Formula & Space group & Theory & Result \\
\hline
CaPd2P4 (calcium palladium phosphide) & I4/mmm, #139 & HSE06 & average volume per atom 19 Å³/atom \\
YZnNiGe2 & I-4m2 & r2SCAN & phonon-limited basal-plane resistivity at 300 K 15.93 μΩ cm; phonon resistivity ρph parallel to c at T = 300 K 22.18 μΩ cm; electron-phonon coupling strength λ 0.247; average distance an electron travels between collisions at 300 K 12.52 nm \\